First-principles data

Within PBEsol on HSE06 geometries, the Li–Mn complex (LiGa–MnGa) in GaN (gallium nitride) (charge 0, spin 1, about Cs symmetry, nucleus: Ga with 4 N at 1.87 to 2.04 Å, 3.21 Å from the atom with the most spin, mean of 2 alike) is found to have a CQ(⁶⁹Ga) of -27.4 MHz and a local spin population from Voronoi analysis of 0.009 electrons. Tc on Ga's site in β-Ga2O3 (C2/m) (charge +1, spin 3/2, on the Ga site with 6 O at a mean 2.00 Å, about Cs symmetry, nucleus: Ga with 6 O at 1.91 to 2.13 Å, 3.14 Å from the atom with the most spin, mean of 2 alike) was studied in hybrid DFT (HSE06), where its CQ(⁶⁹Ga) equals 11.7 MHz, its quadrupole asymmetry parameter equals 0.54, its local spin population from Voronoi analysis equals 0.006 electrons, its l = 0 projected spin population in the atom's PAW sphere equals 0.004 electrons and its PAW-sphere p spin population of the atom equals 0.003 electrons.